DFT results

tetragonal BiOBr [P4/nmm] by r2SCAN -> electronic permittivity 5.93
InTl2KF6 [Fm-3m] by HSE06 -> electronic permittivity 2.46, lowest optical vibration at Γ -88 cm⁻¹, highest vibration at Γ, with the longitudinal shift 513 cm⁻¹
LaPbO2Br [Cmcm] by HSE06 -> electronic permittivity 4.49, lowest optical vibration at Γ 58 cm⁻¹, highest vibration at Γ, with the longitudinal shift 552 cm⁻¹
Ta2O5 [I41/amd] by r2SCAN -> electronic permittivity 4.87, lowest optical vibration at Γ -16 cm⁻¹, highest vibration at Γ, with the longitudinal shift 1000 cm⁻¹; vs lab value: Ta2O5 (phase not stated): electronic permittivity = 4.84 (refractive index squared)
Ba2TiSi2O8 [P4bm] by r2SCAN -> electronic permittivity 3.16, lowest optical vibration at Γ 45 cm⁻¹, highest vibration at Γ, with the longitudinal shift 1093 cm⁻¹, mean frequency of the polar vibrations 78 cm⁻¹
Na2HfF6 [P-3m1] by r2SCAN -> electronic permittivity 1.98, lowest optical vibration at Γ -123 cm⁻¹, highest vibration at Γ, with the longitudinal shift 618 cm⁻¹
RuPdP4 [P21] by r2SCAN -> electronic permittivity 24.55
cubic Sr2Si [Fm-3m] by r2SCAN -> electronic permittivity 9.34, lowest optical vibration at Γ 121 cm⁻¹, highest vibration at Γ, with the longitudinal shift 245 cm⁻¹
KC4N3 [P-1] by r2SCAN -> electronic permittivity 2.32, lowest optical vibration at Γ 40 cm⁻¹, highest vibration at Γ, with the longitudinal shift 2287 cm⁻¹
monoclinic NbO(PO4) [P21/c] by r2SCAN -> electronic permittivity 3.87, lowest optical vibration 54 cm⁻¹, highest vibration at Γ, with the longitudinal shift 1232 cm⁻¹, polar coupling factor 1/ε∞ − 1/ε0 0.219
HgThSbP [P3m1] by HSE06 -> electronic permittivity 15.79, lowest optical vibration at Γ 42 cm⁻¹, highest vibration at Γ, with the longitudinal shift 305 cm⁻¹
Ca2TlSbTe4 [Cmmm] by r2SCAN -> electronic permittivity 17.09
SnS2O6F2 [P21/c] by r2SCAN -> electronic permittivity 2.76
La2MgTiO6 [P21/c] by r2SCAN -> electronic permittivity 4.81, lowest optical vibration 87 cm⁻¹, highest vibration at Γ, with the longitudinal shift 711 cm⁻¹
LiBF4 [P21] by r2SCAN -> electronic permittivity 1.81, lowest optical vibration 56 cm⁻¹, highest vibration at Γ, with the longitudinal shift 1194 cm⁻¹, polar coupling factor 1/ε∞ − 1/ε0 0.385
SrMgTaN3 [Cc] by r2SCAN -> electronic permittivity 4.92, lowest optical vibration at Γ 110 cm⁻¹, highest vibration at Γ, with the longitudinal shift 881 cm⁻¹, mean frequency of the polar vibrations 213 cm⁻¹
MgRa2F6 [I4/mmm] by r2SCAN -> electronic permittivity 2.45, lowest optical vibration at Γ 64 cm⁻¹, highest vibration at Γ, with the longitudinal shift 593 cm⁻¹
Nb2SrLi2O7 [Cmcm] by HSE06 -> electronic permittivity 4.33, lowest optical vibration at Γ -92 cm⁻¹, highest vibration at Γ, with the longitudinal shift 906 cm⁻¹
MgNaSb [P4/nmm] by r2SCAN -> electronic permittivity 7.65, lowest optical vibration at Γ 82 cm⁻¹, highest vibration at Γ, with the longitudinal shift 285 cm⁻¹, mean frequency of the polar vibrations 102 cm⁻¹
Sr2Rb4Sb2O [I4/mmm] by r2SCAN -> electronic permittivity 6.17
BeLi2H4 [Fd-3m] by r2SCAN -> electronic permittivity 3.69, lowest optical vibration at Γ 132 cm⁻¹, highest vibration at Γ, with the longitudinal shift 1634 cm⁻¹
Pb3Ta4O13 [R3m] by HSE06 -> electronic permittivity 4.85, lowest optical vibration at Γ 30 cm⁻¹, highest vibration at Γ, with the longitudinal shift 905 cm⁻¹
NbTiLuO6 [Imm2] by HSE06 -> electronic permittivity 6.24, lowest optical vibration at Γ -242 cm⁻¹, highest vibration at Γ, with the longitudinal shift 729 cm⁻¹
ZnNa2GeO4 [Pc] by r2SCAN -> electronic permittivity 2.88, lowest optical vibration at Γ 99 cm⁻¹, highest vibration at Γ, with the longitudinal shift 796 cm⁻¹, lowest polar vibration 207 cm⁻¹, static birefringence 0.26